{"formula": "ordered In0.5Ga0.5As", "sg": "R3m, No. 160", "case": "neutral As monovacancy (V_As) (next to 4 In), supercell of 32 atoms", "xc": "DFT-PBE", "computed gap between the highest occupied and lowest unoccupied levels [eV]": 0.000}
{"formula": "Mg9Te8S", "sg": "Cm", "case": "close pair", "xc": "DFT-r2SCAN", "E(pair) − E(isolated defects) [eV]": -0.008}
{"formula": "beta-MoSi2", "case": "neutral antisite Mo on the Si sublattice (Mo_Si), Mo-rich case, periodic cell with 27 atoms", "xc": "AM05", "remark": "doubtful: it includes the strain energy of another functional's geometry", "ΔEf [eV]": 2.24}
{"formula": "Pt4S2SbSe5", "sg": "Cm", "case": "close pair", "xc": "PET-MAD-S 1.6 (machine-learned potential)", "remark": "doubtful: it includes the strain energy of another functional's geometry", "E(pair) − E(isolated defects) [eV]": -0.251}